Computed values

β-Si3N4 (space group P63/m), Gd on Si's site by DD-RSH-CAM (remark: this charge state isn't settled) => shortest Gd–N bond length, q = -3 2.14 Å, off-centre displacement of the Gd atom at charge -3 0.25 Å
Al1 N1, C incorporated on the Al sublattice (CAl), net magnetization 1 μB (q = -2), 0 μB (q = -3), metastable geometry for q = -2 by r2SCAN (remark: one charge is never the lowest (negative U)) => ΔQ (-2/-3) 1.40 amu^½ Å, maximum atomic displacement between charge states -2 and -3 0.15 Å